Computed values

[PBEsol] BiSbTe3, neutral tellurium vacancy (next to 2 Bi and 1 Sb) in a sheet, 20-atom supercell (remark: doubtful): conduction band minimum below the vacuum level = 4.40 eV
[PBEsol] quartz (SiO2) in P3221, no. 154, (0001) surface plane, 5.5 Å slab: conduction band minimum below the vacuum level = 4.93 eV [measured: SiO2 (phase not stated): electron affinity 0.9 eV]
[PBE] CaF2, (010) surface slab, approximately 8 Å thick, with Cl on the outermost F sites: conduction band minimum below the vacuum level = 3.36 eV
[PBEsol+D3(BJ)] AlGaTeSe, two-dimensional crystal (remark: doubtful): conduction band minimum below the vacuum level = 3.53 eV